Simulation summary

When pyrite platinum pernitride (+2.4% isotropic strain within the (001) plane) is calculated with DFT-PBEsol, the strain energy is 25.82 meV atom⁻¹ and the direction-averaged in-plane stress σip (positive for tension) is 17.50 GPa.
When BaZnTe2O7 (No. 40) (-2% isotropic strain within the (001) plane) is calculated with MACE-MPA-0 (machine-learned potential), the strain energy is 6.238 meV atom⁻¹ and the direction-averaged in-plane stress σip (positive for tension) is -3.448 GPa.
We ran PET-MAD-S 1.6+D3(BJ) (machine-learned potential) on Ba4Se3Te (No. 139) (-0.5% uniaxial strain parallel to [110]) and found that its strain energy is 0.117 meV atom⁻¹ and its axial stress under uniaxial loading (tensile positive) is -0.229 GPa.
We ran DFT-PBEsol on MgZnSe2 (No. 166) (-2% isotropic strain within the (0001) plane) and found that its strain energy is 7.719 meV atom⁻¹ and its direction-averaged in-plane stress σip (positive for tension) is -3.205 GPa.
When Cd4SSe2Te (R3m) (-1% biaxial strain in the (10-10) plane) is calculated with Stillinger-Weber (force field), the strain energy is 1.821 meV atom⁻¹ and the direction-averaged in-plane stress σip (positive for tension) is -1.031 GPa.
We ran PET-MAD-S 1.6 (machine-learned potential) on AgSn2Te3 (No. 71) (uniaxially strained by +3% along [010], zero transverse strain) and found that its strain energy is 6.637 meV atom⁻¹ and its axial stress under uniaxial loading (tensile positive) is 2.223 GPa.
When BiSAt (No. 11) (+4.5% uniaxial strain parallel to [100]) is calculated with BEEF-vdW, the strain energy is 1.051 meV atom⁻¹ and the axial stress under uniaxial loading (tensile positive) is 0.104 GPa.
When Mg5S4Te (No. 119) (+2.25% (001) biaxial strain, out-of-plane dimension fixed) is calculated with mBEEF, the strain energy is 8.765 meV atom⁻¹ and the direction-averaged in-plane stress σip (positive for tension) is 2.514 GPa.
We ran DFT-PBEsol on scheelite-type BaMoO4 (I41/a) (+1.5% biaxial strain in the (001) plane) and found that its strain energy is 2.319 meV atom⁻¹ and its direction-averaged in-plane stress σip (positive for tension) is 1.480 GPa.
When GaAlSeS (No. 156) (-3% isotropic strain within the (0001) plane) is calculated with r²SCAN+rVV10, the strain energy is 18.87 meV atom⁻¹ and the direction-averaged in-plane stress σip (positive for tension) is -4.539 GPa.
When tantalum nitride (TaN) (No. 109) (+2.4% isotropic strain within the (001) plane) is calculated with DFT-r2SCAN, the strain energy is 31.76 meV atom⁻¹ and the direction-averaged in-plane stress σip (positive for tension) is 18.78 GPa.
We ran DFT-r2SCAN on CdInPSe (No. 160) (-3% uniaxial strain parallel to [0001]) and found that its strain energy is 6.874 meV atom⁻¹ and its axial stress under uniaxial loading (tensile positive) is -2.582 GPa.
We ran DFT-PBEsol on InGaAsP (P-4m2) (+1.5% uniaxial strain along [001], other dimensions held) and found that its strain energy is 1.715 meV atom⁻¹ and its axial stress under uniaxial loading (tensile positive) is 1.522 GPa.
We ran DFT-r2SCAN on HgZnTe2 (P-4m2) (+3% biaxial strain in the (001) plane, other dimensions held) and found that its strain energy is 15.71 meV atom⁻¹ and its direction-averaged in-plane stress σip (positive for tension) is 2.525 GPa.
When Cd3Hg3Se5Te (P3m1) (-1% biaxial strain in the (10-10) plane) is calculated with Stillinger-Weber (force field), the strain energy is 1.597 meV atom⁻¹ and the direction-averaged in-plane stress σip (positive for tension) is -0.893 GPa.
When LiVF6 (No. 12) (+1.2% uniaxial strain parallel to [001]) is calculated with r²SCAN+D3(BJ), the strain energy is 0.178 meV atom⁻¹ and the axial stress under uniaxial loading (tensile positive) is 0.405 GPa.
When Mg2CdZn3O6 (No. 156) (+1.6% isotropic strain within the (10-10) plane) is calculated with DFT-r2SCAN, the strain energy is 4.805 meV atom⁻¹ and the direction-averaged in-plane stress σip (positive for tension) is 4.629 GPa.
We ran PET-OMat-S (machine-learned potential) on rocksalt calcium telluride (No. 225) (-3.6% (001) biaxial strain, out-of-plane dimension fixed) and found that its strain energy is 29.30 meV atom⁻¹ and its direction-averaged in-plane stress σip (positive for tension) is -4.361 GPa.
When rhenium diboride (ReB2) (No. 166) (+0.8% isotropic strain within the (10-10) plane) is calculated with PET-OMAD-S (machine-learned potential), the strain energy is 2.072 meV atom⁻¹ and the direction-averaged in-plane stress σip (positive for tension) is 4.832 GPa.
We ran DFT-r2SCAN on In2Ti2O7 (C2/m) (-2% biaxial strain in the (001) plane) and found that its strain energy is 7.594 meV atom⁻¹ and its direction-averaged in-plane stress σip (positive for tension) is -4.512 GPa.
We ran PET-OMat-S (machine-learned potential) on CuIr3 (Cmmm) (-1.2% uniaxial strain along [100]) and found that its strain energy is 1.886 meV atom⁻¹ and its axial stress under uniaxial loading (tensile positive) is -3.686 GPa.
When Sr2Mg2PdPtSi4 (No. 21) (+1.5% isotropic strain within the (100) plane) is calculated with PET-OMat-S (machine-learned potential), the strain energy is 4.150 meV atom⁻¹ and the direction-averaged in-plane stress σip (positive for tension) is 2.244 GPa.
When In4NSbPAs (No. 8) (-0.75% uniaxial strain parallel to [010]) is calculated with DFT-r2SCAN, the strain energy is 0.378 meV atom⁻¹ and the axial stress under uniaxial loading (tensile positive) is -0.606 GPa.
When 2H-SiC (P63mc) (-4.5% uniaxial strain along [0001]) is calculated with GFN1-xTB (tight binding), the strain energy is 33.35 meV atom⁻¹ and the axial stress under uniaxial loading (tensile positive) is -21.04 GPa.
We ran DFT-r2SCAN on Hg3Zn2Te5 (No. 119) (uniaxially strained by +2.4% along [001], zero transverse strain) and found that its strain energy is 3.310 meV atom⁻¹ and its axial stress under uniaxial loading (tensile positive) is 1.342 GPa.
When SnGeSi4 (No. 119) (-1.5% isotropic strain within the (001) plane) is calculated with DFT-r2SCAN, the strain energy is 5.009 meV atom⁻¹ and the direction-averaged in-plane stress σip (positive for tension) is -2.356 GPa.
We ran DFT-r2SCAN on PtCoO2 (No. 166) (+2.4% (0001) biaxial strain, out-of-plane dimension fixed) and found that its strain energy is 19.10 meV atom⁻¹ and its direction-averaged in-plane stress σip (positive for tension) is 11.73 GPa.
When YSc2InN4 (I4/mmm) (+2% uniaxial strain along [110]) is calculated with PET-MAD-S 1.6 (machine-learned potential), the strain energy is 4.567 meV atom⁻¹ and the axial stress under uniaxial loading (tensile positive) is 5.707 GPa.
We ran TM on zinc-blende ZnSe (F-43m) (+2% biaxial strain in the (110) plane) and found that its strain energy is 5.710 meV atom⁻¹ and its direction-averaged in-plane stress σip (positive for tension) is 2.038 GPa.
When Pd2B (Pnnm) (+2% uniaxial strain along [001]) is calculated with PET-OMat-S (machine-learned potential), the strain energy is 2.530 meV atom⁻¹ and the axial stress under uniaxial loading (tensile positive) is 3.057 GPa.
When rocksalt cesium fluoride (+0.8% uniaxial strain parallel to [001]) is calculated with DFT (LDA), the strain energy is 0.292 meV atom⁻¹ and the axial stress under uniaxial loading (tensile positive) is 0.487 GPa.
We ran PET-OMat-S (machine-learned potential) on CaCoMnGe2 (No. 119) (+1% isotropic strain within the (001) plane) and found that its strain energy is 1.229 meV atom⁻¹ and its direction-averaged in-plane stress σip (positive for tension) is 1.135 GPa.